Computed values

monoclinic CdMoTe2 in #8 | r2SCAN+rVV10 | mass density: 6.22 g/cm³ | energy above the convex hull of competing phases: 26 meV atom⁻¹ | cohesive energy (E_coh): 3.44 eV per atom | Fermi-level density of states: 0.21 per eV per atom
cubic La2Tc2O7 in #227, (211)-oriented surface | r2SCAN meta-GGA | surface energy per unit area: 1.53 J m-2